Calculated properties

Q: What does PET-OMat-S (machine-learned potential) give for orthorhombic Nb₆AlGaC₂ [Amm2] (+1% isotropic strain within the (010) plane)?
A: The volume is 15.3 Å³ per atom.

Task: estimate the PET-MAD-S 1.6 (machine-learned potential) result for tetragonal MgCdHg₂Se₄ [P4mm].
Answer: volume 23.1 Å³ per atom